compound	case	method	distance r(Si–O) to the nearest O (counting atoms neighbouring Si or its initial position) [Å]	Si–O distance for the 2nd nearest O atom among the neighbors of Si and of its initial site [Å]	Si···O contact distance for the 3rd to 4th closest of the O atoms adjacent to Si or to its site before relaxation [Å]	d(Si–O) for the 5th closest O atom among the neighbours of Si and of its initial site [Å]	d(Si–O) for the 6th closest O atom among the neighbours of Si and of its initial site [Å]	d(Si–O) for the 7th closest O atom among the neighbours of Si and of its initial site [Å]
monoclinic hafnia	Si(Hf), neutral charge state, relaxed off-site Si configuration	DFT (PBEsol)	1.66	1.69	1.74	2.55	2.66	2.87